[RPBE ΔSCF on r2SCAN+rVV10 geometries] bare NiAl(110) surface, C atom (in CO; bonded to O, and to Ni of the surface) of reacted CO2 (split into O (on Al and Ni) and CO (on Ni)), at a coverage of 1.08/nm² (remark: not checked against measurements; other products may be lower): ΔBE(C 1s) vs. C bonded to 2 O in gas-phase CO2, after adding the work function Φ of the adsorbate-free surface = -6.55 eV
[PBEsol ΔSCF on r2SCAN+rVV10 geometries] (NH2 + H)/Si(100)-(2×1) (one pair per dimer, all NH2 on one side of the row), C atom (in C2H4O2; bonded to 3 H and C) of reacted acetic acid (inserted into a surface Si-Si bond), at a coverage of 0.85/nm² (remark: not checked against measurements; other products may be lower): C 1s CLS vs. the C site with 3 H and one C as bonded neighbors in gas-phase AcOH = -2.27 eV
[PBEsol ΔSCF on r2SCAN+rVV10 geometries] bare RuAl(110) surface, C atom (in CF; bonded to F, and to Ru of the surface) of reacted CF3 (split into CF (on Ru) and 2 × F (on Al and Ru)), at a coverage of 1.00/nm² (remark: not checked against measurements; other products may be lower): ΔBE(C 1s) vs. C bonded to 4 H in gas-phase CH4, after adding the work function Φ of the adsorbate-free surface = 0.02 eV
[r2SCAN ΔSCF on r2SCAN+rVV10 geometries] a-SiO2 (4.1 OH/nm²), C atom (in a molecule with no bond to the surface; bonded to 3 H and C; C-C 1.53 Å; one of 2 alike) of intact adsorbed Zr(NEtMe)4, at a coverage of 0.69/nm² (remark: not checked against measurements; one small patch, and a learned potential made the glass; the surface is metastable, as it has a lower form; at best metastable, as a reacted form is lower): core-level C 1s binding-energy shift (relative to C bonded to 3 H and C in gaseous Zr(NEtMe)4) = 0.53 eV, initial-state part of the C 1s shift (relative to C bonded to 3 H and C in gaseous Zr(NEtMe)4) = 0.98 eV, final-state (screening) part of the C 1s shift (relative to C bonded to 3 H and C in gaseous Zr(NEtMe)4) = -0.45 eV
[HSE06 ΔSCF on r2SCAN+rVV10 geometries] bare, unpassivated (0001) surface of the α polymorph of Al2O3, C atom (bonded to H, C and S; C-C 1.36 Å, C-S 1.71 Å) of intact adsorbed thiophene, at a coverage of 0.73/nm² (remark: not checked against measurements): core-level C 1s binding-energy shift (relative to C bonded to H, C and S in gaseous thiophene) = 0.06 eV
[r2SCAN ΔSCF on r2SCAN+rVV10 geometries] hydroxylated monoclinic HfO2(-111), with 2.3 terminal OH and 2.3 bridging OH per nm², C atom (in C9H21HfO3; bonded to 3 H and C; one of 6 alike) of the adsorbed product of the step O-H* + Hf(OiPr)4 → O-Hf(OiPr)3* + iPrOH, coverage 0.76 per nm² (remark: not checked against measurements; the product may have lower forms): core-level C 1s binding-energy shift (relative to C bonded to 3 H and C in gaseous Hf(OiPr)4) = -0.25 eV, initial-state part of the C 1s shift (relative to C bonded to 3 H and C in gaseous Hf(OiPr)4) = 0.71 eV, final-state (screening) part of the C 1s shift (relative to C bonded to 3 H and C in gaseous Hf(OiPr)4) = -0.96 eV
[RPBE ΔSCF on r2SCAN+rVV10 geometries] bare Mo(110), C atom (bonded to 2 H and 2 C; C-C 1.52 Å) of intact adsorbed BuNH2, coverage 0.89 per nm² (remark: not checked against measurements; the hole is probably overscreened in this small cell): core-level C 1s binding-energy shift (relative to C bonded to 2 H and 2 C in gaseous BuNH2, 1.52 and 1.52 Å from its heavy neighbours, after adding the adsorbate-free surface's work function) = -0.91 eV
[PBEsol ΔSCF on r2SCAN+rVV10 geometries] H_fcc/Ru(0001) at θ_H = 1, C atom (bonded to 2 H and 2 C; one of 2 alike) of intact adsorbed BuNH2, at a coverage of 0.99/nm² (remark: not checked against measurements; the hole is probably overscreened in this small cell): core-level C 1s binding-energy shift (relative to C bonded to 2 H and 2 C in gaseous BuNH2, 1.52 and 1.53 Å from its heavy neighbours, after adding the adsorbate-free surface's work function) = -0.59 eV
[PBEsol ΔSCF on r2SCAN+rVV10 geometries] β-Si3N4(0001) with 6.0 NH2 and 6.0 NH per nm², C atom (in C6H15O3Si; bonded to 3 H and C; one of 3 alike) of the adsorbed product of the step N-H* + Si(OEt)4 → N-Si(OEt)3* + EtOH, coverage 0.67 per nm² (remark: not checked against measurements; the product may have lower forms): core-level C 1s binding-energy shift (relative to C bonded to 3 H and C in gaseous Si(OEt)4) = -1.15 eV
[r2SCAN ΔSCF on HSE06 geometries] SiO2/4H-SiC (polar faces, model 4), C atom (bonded to 1 H at 1.09 Å and 3 Si at 1.86 to 1.88 Å; 0.8 Å into the 4H-SiC from the interface at the C face (000-1) of 4H-SiC) in a stack (remark: atoms' shifts narrowly missed their lab check; one small model of the interface): core-level shift (CLS) of C 1s from its mean binding energy at interior sites of the 4H-SiC = 0.28 eV
[HSE06 ΔSCF on r2SCAN+rVV10 geometries] bare MgO(100) surface, C atom (in CHO2; bonded to H and 2 O) of reacted HCOOH (split into CHO2 (on Mg) and H (on O)), at a coverage of 0.71/nm² (remark: not checked against measurements; other products may be lower; less sure, as electrons probably drifted into a level that the hole pulls down): C 1s core-level shift relative to C bonded to H and 2 O in gas-phase HCOOH = -2.81 eV
[PBEsol ΔSCF on r2SCAN+rVV10 geometries] pristine surface of amorphous InGaZnO4, C atom (in C2H3O2; bonded to 3 H and C) of reacted acetic acid (split into C2H3O2 (on In and Zn) and H (on O)), at a coverage of 0.86/nm² (remark: not checked against measurements; one small patch, and a learned potential made the glass; other products may be lower): C 1s CLS vs. the C site with 3 H and one C as bonded neighbors in gas-phase AcOH = -0.52 eV
[RPBE ΔSCF on r2SCAN+rVV10 geometries] bare (111)-oriented iridium surface, C atom (bonded to 3 H and C; C-C 1.50 Å) of intact adsorbed acetylacetone (enol), at a coverage of 0.98/nm² (remark: not checked against measurements): core-level C 1s binding-energy shift (relative to C bonded to 3 H and C in gaseous Hacac, 1.49 Å from its heavy neighbour, after adding the adsorbate-free surface's work function) = -1.38 eV
[r2SCAN ΔSCF on r2SCAN+rVV10 geometries] bare (0001)-oriented cobalt surface, C atom (in CH3O2S; bonded to 3 H and S) of reacted MeSO3H (split into CH3O2S (on Co) and OH (on Co)), at a coverage of 1.19/nm² (remark: not checked against measurements; other products may be lower): core-level C 1s binding-energy shift (relative to C bonded to 3 H and S in gaseous MeSO3H, after adding the adsorbate-free surface's work function) = -1.93 eV, initial-state part of the C 1s shift (relative to C bonded to 3 H and S in gaseous MeSO3H, after adding the adsorbate-free surface's work function) = 0.49 eV, final-state (screening) part of the C 1s shift (relative to C bonded to 3 H and S in gaseous MeSO3H, after adding the adsorbate-free surface's work function) = -2.42 eV
[r2SCAN ΔSCF on r2SCAN+rVV10 geometries] TiN(111), with a full layer of O in the places of the next N, and H on one O in three, C atom (in C5H14AlO; bonded to 3 H and C; one of 2 alike) of reacted AlMe2(OiPr) (turned into C5H14AlO (with H from the slab, on O)), coverage 1.08 per nm² (remark: not checked against measurements; an idealized termination; other products may be lower; the hole is probably overscreened in this small cell): core-level C 1s binding-energy shift (relative to C bonded to 3 H and C in gaseous AlMe2(OiPr), after adding the adsorbate-free surface's work function) = -0.91 eV, final-state (screening) part of the C 1s shift (relative to C bonded to 3 H and C in gaseous AlMe2(OiPr), after adding the adsorbate-free surface's work function) = -1.06 eV